Computed values

We ran scalar-relativistic r²SCAN on an isolated system of one neutral strontium atom and one neutral barium atom (lowest-energy spin-unrestricted solution found) and found that its ⟨S^2⟩ at 0.35 Å separation is 2.01, its ⟨S^2⟩ at 0.4 Å separation is 2.01, its ⟨S^2⟩ at 0.45 Å separation is 2.01, its ⟨S^2⟩ at 0.5 Å separation is 2.01, its ⟨S^2⟩ at 0.6 Å separation is 1.08 and its ⟨S^2⟩ at 0.7 Å separation is 2.01.

We ran scalar-relativistic r²SCAN on an isolated system of one neutral copper atom and one neutral zirconium atom (lowest-energy spin-unrestricted solution found) and found that its ⟨S^2⟩ at 1.2 Å separation is 3.77, its ⟨S^2⟩ at 1.3 Å separation is 3.77, its ⟨S^2⟩ at 1.4 Å separation is 3.77, its ⟨S^2⟩ at 1.5 Å separation is 3.77, its ⟨S^2⟩ at 1.6 Å separation is 3.77 and its ⟨S^2⟩ at 1.8 Å separation is 3.77.

When an isolated system of one neutral copper atom and one neutral krypton atom (lowest-energy spin-unrestricted solution found) is calculated with scalar-relativistic r²SCAN, the ⟨S^2⟩ at 1.2 Å separation is 0.75, the ⟨S^2⟩ at 1.3 Å separation is 0.75, the ⟨S^2⟩ at 1.4 Å separation is 0.75, the ⟨S^2⟩ at 1.5 Å separation is 0.75, the ⟨S^2⟩ at 1.6 Å separation is 0.75 and the ⟨S^2⟩ at 1.8 Å separation is 0.75.

We ran scalar-relativistic r²SCAN on an isolated system of one neutral titanium atom and one neutral arsenic atom (lowest-energy spin-unrestricted solution found) and found that its ⟨S^2⟩ at 0.25 Å separation is 0.75, its ⟨S^2⟩ at 0.3 Å separation is 0.76, its ⟨S^2⟩ at 0.35 Å separation is 0.76, its ⟨S^2⟩ at 0.4 Å separation is 0.75, its ⟨S^2⟩ at 0.45 Å separation is 0.75 and its ⟨S^2⟩ at 0.5 Å separation is 0.76.

We ran scalar-relativistic r²SCAN on an isolated system of one neutral magnesium atom and one neutral zirconium atom (lowest-energy spin-unrestricted solution found) and found that its ⟨S^2⟩ at 1.1 Å separation is 6.18, its ⟨S^2⟩ at 1.2 Å separation is 6.20, its ⟨S^2⟩ at 1.3 Å separation is 6.23, its ⟨S^2⟩ at 1.4 Å separation is 6.26, its ⟨S^2⟩ at 1.5 Å separation is 6.28 and its ⟨S^2⟩ at 1.6 Å separation is 0.00.

When an isolated system of one neutral manganese atom and one neutral hafnium atom (lowest-energy spin-unrestricted solution found) is calculated with scalar-relativistic r²SCAN, the ⟨S^2⟩ at 1.3 Å separation is 0.75, the ⟨S^2⟩ at 1.4 Å separation is 0.75, the ⟨S^2⟩ at 1.5 Å separation is 0.76, the ⟨S^2⟩ at 1.6 Å separation is 1.03, the ⟨S^2⟩ at 1.8 Å separation is 1.28 and the ⟨S^2⟩ at 2 Å separation is 4.35.

When an isolated pair of neutral Lu and Au atoms (lowest electronic state found, spin-unrestricted) is calculated with scalar-relativistic r²SCAN, the ⟨S^2⟩ at 0.45 Å separation is 2.01, the ⟨S^2⟩ at 0.5 Å separation is 0.00, the ⟨S^2⟩ at 0.6 Å separation is 1.01, the ⟨S^2⟩ at 0.7 Å separation is 2.01, the ⟨S^2⟩ at 0.8 Å separation is 2.06 and the ⟨S^2⟩ at 0.9 Å separation is 2.02.

We ran scalar-relativistic r²SCAN on an isolated system of one neutral hydrogen atom and one neutral barium atom (lowest-energy spin-unrestricted solution found) and found that its ⟨S^2⟩ at 0.6 Å separation is 0.76, its ⟨S^2⟩ at 0.7 Å separation is 0.76, its ⟨S^2⟩ at 0.8 Å separation is 0.76, its ⟨S^2⟩ at 0.9 Å separation is 0.76, its ⟨S^2⟩ at 1 Å separation is 0.75 and its ⟨S^2⟩ at 1.1 Å separation is 0.75.

When an isolated system of one neutral helium atom and one neutral nitrogen atom (lowest-energy spin-unrestricted solution found) is calculated with scalar-relativistic r²SCAN, the ⟨S^2⟩ at 0.6 Å separation is 0.75, the ⟨S^2⟩ at 0.7 Å separation is 0.76, the ⟨S^2⟩ at 0.8 Å separation is 0.76, the ⟨S^2⟩ at 0.9 Å separation is 0.76, the ⟨S^2⟩ at 1 Å separation is 0.76 and the ⟨S^2⟩ at 1.1 Å separation is 0.76.

When an isolated system of one neutral argon atom and one neutral vanadium atom (lowest-energy spin-unrestricted solution found) is calculated with scalar-relativistic r²SCAN, the ⟨S^2⟩ at 1.1 Å separation is 8.76, the ⟨S^2⟩ at 1.2 Å separation is 3.76, the ⟨S^2⟩ at 1.3 Å separation is 8.76, the ⟨S^2⟩ at 1.4 Å separation is 8.76, the ⟨S^2⟩ at 1.5 Å separation is 8.76 and the ⟨S^2⟩ at 1.6 Å separation is 8.76.

When an isolated system of one neutral beryllium atom and one neutral titanium atom (lowest-energy spin-unrestricted solution found) is calculated with scalar-relativistic r²SCAN, the ⟨S^2⟩ at 2.2 Å separation is 6.04.

We ran scalar-relativistic r²SCAN on an isolated system of one neutral potassium atom and one neutral strontium atom (lowest-energy spin-unrestricted solution found) and found that its ⟨S^2⟩ at 2 Å separation is 0.81, its ⟨S^2⟩ at 2.2 Å separation is 0.88, its ⟨S^2⟩ at 2.4 Å separation is 0.90, its ⟨S^2⟩ at 2.6 Å separation is 0.92, its ⟨S^2⟩ at 2.8 Å separation is 0.93 and its ⟨S^2⟩ at 3 Å separation is 0.94.

When an isolated pair of neutral Fe and Re atoms (lowest electronic state found, spin-unrestricted) is calculated with scalar-relativistic r²SCAN, the ⟨S^2⟩ at 1.3 Å separation is 3.77, the ⟨S^2⟩ at 1.4 Å separation is 3.78, the ⟨S^2⟩ at 1.5 Å separation is 3.79, the ⟨S^2⟩ at 1.6 Å separation is 3.80, the ⟨S^2⟩ at 1.8 Å separation is 3.81 and the ⟨S^2⟩ at 2 Å separation is 15.87.

When an isolated system of one neutral cesium atom and one neutral iridium atom (lowest-energy spin-unrestricted solution found) is calculated with scalar-relativistic r²SCAN, the ⟨S^2⟩ at 0.4 Å separation is 2.01, the ⟨S^2⟩ at 0.45 Å separation is 2.00, the ⟨S^2⟩ at 0.5 Å separation is 2.01, the ⟨S^2⟩ at 0.6 Å separation is 2.02, the ⟨S^2⟩ at 0.7 Å separation is 2.01 and the ⟨S^2⟩ at 0.8 Å separation is 2.00.

We ran scalar-relativistic r²SCAN on an isolated system of one neutral rhodium atom and one neutral hafnium atom (lowest-energy spin-unrestricted solution found) and found that its ⟨S^2⟩ at 0.8 Å separation is 3.75, its ⟨S^2⟩ at 0.9 Å separation is 1.00, its ⟨S^2⟩ at 1 Å separation is 0.86, its ⟨S^2⟩ at 1.1 Å separation is 0.86, its ⟨S^2⟩ at 1.2 Å separation is 0.96 and its ⟨S^2⟩ at 1.3 Å separation is 0.76.

When an isolated system of one neutral sodium atom and one neutral gold atom (lowest-energy spin-unrestricted solution found) is calculated with scalar-relativistic r²SCAN, the ⟨S^2⟩ at 0.25 Å separation is 0.00, the ⟨S^2⟩ at 0.3 Å separation is 2.01, the ⟨S^2⟩ at 0.35 Å separation is 2.01, the ⟨S^2⟩ at 0.4 Å separation is 2.01, the ⟨S^2⟩ at 0.45 Å separation is 2.01 and the ⟨S^2⟩ at 0.5 Å separation is 2.01.